First-principles data

r²SCAN run on Mn1 Ti1 V2 (Fm-3m), fixed TiV2Mo cell (remark: doubtful) finished: density of states within about 0.2 eV of the Fermi level = 0.629 states/eV per atom, mean Fermi velocity = 1.693 10⁵ m/s, spin polarisation near the Fermi level = -79.34 %, shear modulus (Hill average) = 95.04 GPa, Young's modulus (Hill average) = 221.3 GPa, elastic constant C11 = 237.9 GPa
HSE03 run on In1 Pt4 (Imma) (remark: doubtful) finished: density of states within about 0.2 eV of the Fermi level = 0.471 states/eV per atom
PBEsol run on C2 Si1 Ta1 (Pmm2), fixed GeSiC2 cell finished: density of states within about 0.2 eV of the Fermi level = 0.253 states/eV per atom, mean Fermi velocity = 5.675 10⁵ m/s
PBEsol run on Cs1 O4 Rb2 Rh1 (I-4m2) finished: density of states within about 0.2 eV of the Fermi level = 0.501 states/eV per atom, spin polarisation near the Fermi level = 99.30 %, largest spin moment on one atom = 0.900 μB